Calculated properties

| Formula | Symmetry | System | Theory | Result |
|---|---|---|---|---|
| Zr4FeCu3 | P4/mmm, no. 123 | - | EAM (force field) | lowest optical phonon at the zone centre (negative if imaginary) 78.45 cm⁻¹ |
| Sc3In2GaN6 | P-3m1, no. 164 | C_N defect (next to 3 Ga and 3 In), 1-in-18 replacement | DFT-r2SCAN | lattice constant a 3.198 Å; lattice constant c 15.64 Å; mean distance from the doped site to its 6 nearest neighbours 2.263 Å; change in volume per atom 0.708 % |
| (001)-oriented PuPt surface | Cmcm, no. 63 | 8.5-Å-thick slab | DFT (LDA) | magnetic moment 2.69 μB per atom |
| (010)-oriented SrVO3 surface | P2_1/m, no. 11 | 7.9-Å-thick slab | DFT (LDA) | largest spin moment on one atom 0.962 μB |
| Zr5SnSb2 | C2/c | Zn substituting for Sn, 1 in 4 | DFT-PBEsol | density of states within about 0.4 eV of the Fermi level 0.752 states/eV per atom |
| (110)-oriented MgYPdAg surface | F-43m, no. 216 | 12.0-Å-thick slab | DFT-r2SCAN | work function 3.36 eV |
| (100)-oriented MnFeAl surface | P4/nmm, no. 129 | 5.6-Å-thick slab | DFT-PBEsol | magnetic moment 1.34 μB per atom |
| Sc2FePt | - | film with its surfaces parallel to the (110) planes, ~11 Å thick, outermost Fe replaced by Co | DFT-PBEsol | density of states within about 0.2 eV of the Fermi level 0.701 states/eV per atom |
| (100)-oriented SrRh2Ga2 surface | P4/nmm, no. 129 | 8.7-Å-thick slab | DFT-PBEsol | theoretical band gap 0.00 eV |
| ordered CdS0.75Se0.25 | Cm, no. 8 | - | DFT-PBEsol | volume 25.4 Å³ per atom |
| La5Pd5Zn2 | C2/m, no. 12 | neutral Pd_Zn defect, 36 atoms per supercell, pure elements as reference | PET-MAD-S 1.6 (machine-learned potential) | formation energy -0.72 eV |
| CePt4B | P6/mmm, no. 191 | neutral Vac_Ce defect (6-fold site), 36 atoms per supercell, pure elements as reference | DFT-PBEsol | formation energy 5.41 eV |
| (100)-oriented SrAu2P surface | I-4m2, no. 119 | 8.7-Å-thick slab | DFT-PBEsol | surface energy 0.85 J/m² |
| La4YSc3O12 | P-1, no. 2 | - | MACE-MPA-0 (machine-learned potential) | formation energy -3.67 eV per atom |
| (11-20)-oriented Rb2HfF6 surface | P-3m1, no. 164 | 12.2-Å-thick slab | N12-SX | ionization energy 9.67 eV |
| LaY2Sc2 | P4/mbm, no. 127 | - | DFT-HSE06 | density of states within about 0.2 eV of the Fermi level 0.903 states/eV per atom |